DFT results

| Crystal | Method | C-N distance in the transition state (breaking bond) [Å] | Magnitude of the transition state's imaginary frequency (rigid slab) [cm-1] | Net Bader charge on the adsorbate in the transition state [e] | Zero-point correction to the forward barrier [eV] |
|---|---|---|---|---|---|
| surface reaction CHNH* → CH* + NH* on η2 CuAl(001) (Al/Cu termination, b < c < a setting) | rev-vdW-DF2 | 2.65 | 230 | -2.38 | -0.14 |